monoclinic CoTeCl (space group P2$_1$/m) / r2SCAN+rVV10 / mean distance between the chlorine site and the 3 closest atoms 2.385 angstrom